{"formula": "amorphous HfO2 with 6.7 OH per nm²", "case": "reaction [C6H13S]* + HfCl4 → Cl* + [C6H13S]HfCl3 at a full inhibitor layer of hexanethiol (bound by HexSH + OH* → C6H13S* + H2O; 4.2 per nm²), less one molecule per cell,, 1.19 nm² cell", "xc": "rev-vdW-DF2//r2SCAN+rVV10", "remark": "not checked against measurements; one patch of a glass that a learned potential made; the separated products may be too high", "ΔE, separated reactants → separated products [eV]": 0.36}
{"formula": "surface reaction CH3CH2OH(ads) → CH3CHOH(ads) + H(ads) on Ru(0001) precovered with 1.9 ethylcyclopentadienyl groups per nm²", "case": "in-plane cell area 1.59 nm²", "xc": "RPBE//rev-vdW-DF2", "remark": "not checked against measurements", "reaction energy relative to isolated adsorbed species, without coadsorbate interactions [eV]": -0.26}
{"formula": "orthorhombic antipolar Hf0.5Zr0.5O2 (space group No. 61, Pbca) containing calcium on 3.12% of its cation sites and charge-balancing oxygen vacancies on 1.56% of its O sites", "case": "in-plane lattice fixed to the polar phase's (111) plane at +2% biaxial strain, most stable orientation of this phase, one Zr16Hf15CaO63 special quasirandom structure", "xc": "PBEsol", "remark": "not checked against measurements", "total energy difference with respect to the Pca2_1 ferroelectric film [meV per formula unit]": -2.3}
{"formula": "the gas-phase reaction Sn(iPr)(NMe2)3 + H2O → Sn(iPr)(NMe2)2(OH) + HNMe2", "xc": "CCSD(T)//PBE0-D3(BJ)", "remark": "not checked against measurements; the reactants first form a complex; the barrier from the reactants' complex may be much higher", "ΔH‡ (298 K), one step, relative to separated reactants [kJ/mol]": 2.7}
{"formula": "dimerized Si0.5Ge0.5(100)-(2×1) with all dimer atoms singly capped by chlorine", "case": "etch step (*Ge)SiCl3 + *Ge-Cl → *Ge-*Ge + SiCl4(g), where the two that stay were already bonded before the step (SiCl4 leaving, with a neighbour's Cl; once the site has reacted with 2 HCl), initial d(Si-Cl) = 2.03, 2.03, 2.04 Å and d(Si-Ge) = 2.43 Å at the reacting Si, 2.43 Å bond broken, cell area 1.22 nm²", "xc": "RPBE//r2SCAN+rVV10", "remark": "not checked against measurements; includes the strain of a crowded layer; one random arrangement of the alloy", "reaction energy (to the separated products, at the best site found) [eV]": -1.48}
{"formula": "gas-phase reaction cyclo[C(CH3)(SiI3)CHCHCHCH] → cyclo[C(CH2)CHCHCHCH] + SiHI3", "xc": "r2SCAN+rVV10//PBE0-D3(BJ)", "remark": "not checked against measurements", "ΔH_rxn at 298 K [kJ/mol]": 136.3}
{"formula": "Rh(cyclo[CH2CHCHCHCHCH]) adsorbed on Rh(211)", "xc": "rev-vdW-DF2", "shortest Rh_ads–Rh_surf distance [Å]": 2.55, "nearest-neighbour C_ads–Rh_surf distance [Å]": 2.16, "Rh-C bond length of the adsorbed species [Å]": 2.11, "maximum C-C bond length within the adsorbate [Å]": 1.51}
{"formula": "diamond cubic Si", "sg": "Fd-3m", "case": "Sn on Si's site next to interstitial Li, charge +1, atom: Li with 9 Si at 2.45 to 2.77 Å and 1 Sn at 2.78 Å, part of the defect", "xc": "r2SCAN ΔSCF", "remark": "such values missed their lab check, which had only other elements; one k-point can split like atoms by about 0.3 eV", "ΔE_B(Li 1s) relative to Li_i (q = +1) [eV]": 0.00, "initial-state term of ΔE_B(Li 1s) (reference: interstitial Li, defect charge +1) [eV]": 0.00, "final-state relaxation contribution to the Li 1s BE shift (reference: Li interstitial at charge +1) [eV]": 0.00}